HSE06@PBE gives SnZnGe₂N₄ (Cm, #8) a computed energy gap of 0.67 eV.